Computed values

At the r²SCAN+rVV10 level, CdAl2SnAs4 in I-42m, No. 121 shows a calculated density of 4.83 g/cm³ and a cohesion energy of 3.45 eV atom⁻¹.

At the r²SCAN+D4 level, GaSiTe in R-3m shows a V/N of 26.9 Å³ per atom.

At the r2SCAN level, Cu2MoTe4 in I-42m, No. 121 shows a compression modulus of 20 GPa.

According to r²SCAN+rVV10, Ga2Al4As6H in P1, No. 1 has a V/N of 21.9 Å³ per atom.

At the r2SCAN level, the (211) surface of BeSiB2P4 in I-4 shows a specific surface energy of 1.51 J m⁻².

According to r2SCAN, the BaCe2O4 (001) surface in Cmcm, No. 63 has a work function φ of 2.37 eV.

According to r2SCAN, Ba3SnS5 in Pnma, No. 62 has a net magnetic moment μ of 0.00 μB/atom.

According to r²SCAN+rVV10, a (01-11)-oriented surface of PbS2 (lead disulfide) in P-3m1, No. 164 has a specific surface energy of 0.25 J m⁻².